First-principles data

1. tin carbide [Fm-3m, cubic]: DFT (PBEsol) DOS within ~0.2 eV of E$_F$ 0.416 states/eV per atom, average Fermi velocity 6.644 10⁵ m/s, arithmetic mean of the Voigt and Reuss shear moduli 108.7 GPa, VRH-averaged elastic modulus E 262.9 GPa, elastic tensor component C$_{11}$ 269.6 GPa, elastic tensor component C$_{12}$ 91.17 GPa